DFT results

At the r²SCAN+D3(BJ)+SOC level, Ga3Rh6Zr2Hf (space group Immm) shows a density of states within about 0.4 eV of the Fermi level of 0.288 states/eV per atom.
According to LDA, ZnCuPd2 (space group P-1) has a density of states within about 0.4 eV of the Fermi level of 0.450 states/eV per atom.
At the rev-vdW-DF2 level, Fe3N2 (space group I4/mmm) ([100] axis strained uniaxially by -0.75%) (remark: not the ground state) shows a density of states within about 0.4 eV of the Fermi level of 1.193 states/eV per atom and a largest spin moment on one atom of 2.388 μB.
At the HSE level, Hf5Mo (space group Cmmm) shows a density of states within about 0.4 eV of the Fermi level of 0.725 states/eV per atom.
According to PBEsol+SOC, CoZn3N (space group P4/mmm) has a density of states within about 0.4 eV of the Fermi level of 0.429 states/eV per atom, a largest spin moment on one atom of 0.583 μB and a largest orbital moment on one atom, in size of 0.025 μB.
At the r²SCAN+D4 level, Cu2SiO4 (space group I-42d) shows a density of states within about 0.4 eV of the Fermi level of 0.389 states/eV per atom, a spin polarisation near the Fermi level of -80.72 % and a largest spin moment on one atom of 0.699 μB.
At the LAK level, ordered Hf1.5Ti0.5Rh (space group P4mm) shows a density of states within about 0.4 eV of the Fermi level of 0.661 states/eV per atom.
At the TM level, PbTi8Ge3 (space group Imm2) (external pressure of 7.5 GPa) shows a density of states within about 0.4 eV of the Fermi level of 0.754 states/eV per atom.
At the GGA-PBEsol level, Ge3Sb4 (space group Fd-3m) shows a density of states within about 0.4 eV of the Fermi level of 0.674 states/eV per atom, an elastic constant C11 of 52.45 GPa, an elastic constant C12 of 53.23 GPa and an elastic constant C44 of -2.15 GPa.
According to HSE, SnLiTi2 (space group Cmmm) has a density of states within about 0.4 eV of the Fermi level of 0.705 states/eV per atom.
At the GAM level, ordered Hf0.25Zr0.25Ti0.5Ge0.5Si1.5 (space group C2) shows a density of states within about 0.4 eV of the Fermi level of 0.329 states/eV per atom.
According to TPSS, Pt10InSn (space group C2/m) has a density of states within about 0.4 eV of the Fermi level of 0.840 states/eV per atom.
At the LDA level, GaAl2Zn6V3 (space group C2/m) (external pressure of 8 GPa) shows a density of states within about 0.4 eV of the Fermi level of 0.360 states/eV per atom.
At the r²SCAN+D3(BJ) level, AlV3Ta2 (space group R-3m) shows a density of states within about 0.4 eV of the Fermi level of 1.002 states/eV per atom.
At the HSE level, PtF3 (space group R-3c) (remark: doubtful: it relaxed to a cell whose proportions differ from the given one's by over 8%) shows a density of states within about 0.4 eV of the Fermi level of 0.298 states/eV per atom.
According to LDA, Sc2La6SO (space group Fm-3m) has a density of states within about 0.4 eV of the Fermi level of 1.187 states/eV per atom, a shear modulus (Hill average) of 27.92 GPa, a Young's modulus (Hill average) of 72.44 GPa, a highest zone-centre vibration of the computed cell of 355.9 cm⁻¹, a Poisson's ratio (Hill average) of 0.297 and a longitudinal speed of sound in a polycrystal of 4.166 km/s.